a-InGaZnO$_{4}$ (low density, 5.53 g/cc), O atom (bonded to 3 In; 2.89 Å from the defect) at an O vacancy (charge +2; the missing O was bonded to 3 In and 1 Ga; nearest metals Ga at 2.1 Å, In at 2.3 Å, In at 2.6 Å, In at 2.6 Å and Ga at 3.3 Å) / r²SCAN (remark: not checked against measurements; a learned potential made the glass; includes a lasting rearrangement of the glass; without the cell's charged background, about 0.2 eV higher per unit of positive charge; with the core hole its sign may differ) / initial-state O 1s core-level shift (CLS) from the mean O binding energy in the defect-free film -0.07 eV / defect-induced initial-state shift in the O 1s binding energy of the same atom 0.34 eV